First-principles data

With SevenNet-l3i5+D3(BJ) (machine-learned potential), we obtain for Sc<sub>2</sub>TaNbO<sub>8</sub> (Cmmm, No. 65) (1/1 superlattice) a Voigt–Reuss–Hill shear modulus of 83.46 GPa and a Hill-averaged Young's modulus of 219.6 GPa.
Calculations on SrCaH<sub>4</sub> (P4/nmm, No. 129) (2/2 superlattice) with PET-OMat-S+D3(BJ) (machine-learned potential) yield a Voigt–Reuss–Hill shear modulus of 30.79 GPa, a Hill-averaged Young's modulus of 73.66 GPa, a ν<sub>H</sub> of 0.196, a longitudinal wave speed c<sub>L</sub> in a polycrystal of 5.703 km s⁻¹, a speed of sound (shear waves, polycrystal) of 3.506 km s⁻¹ and a Debye temperature derived from elastic moduli of 471.8 K.
With SevenNet-0 (machine-learned potential), we obtain for CoNiP<sub>2</sub> (P-3m1, No. 164) a Voigt–Reuss–Hill shear modulus of 37.50 GPa, a Hill-averaged Young's modulus of 106.2 GPa, a C11 of 305.4 GPa, a C12 of 258.7 GPa, a C13 of 154.8 GPa and a C33 of 234.1 GPa.
Calculations on CaLaBi (Cmm2, No. 35) (2/2 superlattice) with PET-OMAD-S (machine-learned potential) yield a Voigt–Reuss–Hill shear modulus of 12.63 GPa and a Hill-averaged Young's modulus of 34.10 GPa.
Calculations on Sc<sub>2</sub>TaNbRu<sub>4</sub> (P4/nmm, No. 129) (2/2 superlattice) with SevenNet-l3i5 (machine-learned potential) yield a Voigt–Reuss–Hill shear modulus of 50.43 GPa, a Hill-averaged Young's modulus of 139.4 GPa, a ν<sub>H</sub> of 0.382, a longitudinal wave speed c<sub>L</sub> in a polycrystal of 5.179 km s⁻¹, a speed of sound (shear waves, polycrystal) of 2.264 km s⁻¹ and a Debye temperature derived from elastic moduli of 300.8 K.
Calculations on MnCoPdNi (Pmmm, No. 47) with SevenNet-l3i5 (machine-learned potential) yield a Voigt–Reuss–Hill shear modulus of 64.77 GPa, a Hill-averaged Young's modulus of 168.1 GPa, a highest zone-center phonon frequency of the computed cell of 249.9 1/cm, a ν<sub>H</sub> of 0.298, a longitudinal wave speed c<sub>L</sub> in a polycrystal of 4.969 km s⁻¹ and a speed of sound (shear waves, polycrystal) of 2.666 km s⁻¹.
Calculations on PdPtAu<sub>2</sub> (P-6m2, No. 187) (1/1 superlattice) with PET-OMat-S (machine-learned potential) yield a Voigt–Reuss–Hill shear modulus of 36.09 GPa, a Hill-averaged Young's modulus of 101.0 GPa, a C11 of 234.7 GPa, a C12 of 149.9 GPa, a C13 of 123.0 GPa and a C33 of 237.6 GPa.
With SevenNet-0 (machine-learned potential), we obtain for MnCo<sub>2</sub>Ni (P3m1, No. 156) a Voigt–Reuss–Hill shear modulus of 82.64 GPa, a Hill-averaged Young's modulus of 222.7 GPa, a C11 of 337.2 GPa, a C12 of 191.6 GPa, a C13 of 173.8 GPa and a C33 of 446.8 GPa.
With MACE-MPA-0 (machine-learned potential), we obtain for Ir<sub>2</sub>Au<sub>3</sub> (Immm, No. 71) a Voigt–Reuss–Hill shear modulus of 44.86 GPa, a Hill-averaged Young's modulus of 124.5 GPa and a highest zone-center phonon frequency of the computed cell of 143.0 1/cm.
With PET-OMAD-S (machine-learned potential), we obtain for HfZrCN (Pm, No. 6) (2/2 superlattice) a Voigt–Reuss–Hill shear modulus of 152.4 GPa, a Hill-averaged Young's modulus of 374.7 GPa, a ν<sub>H</sub> of 0.229, a longitudinal wave speed c<sub>L</sub> in a polycrystal of 6.524 km s⁻¹, a speed of sound (shear waves, polycrystal) of 3.867 km s⁻¹ and a Debye temperature derived from elastic moduli of 556.2 K.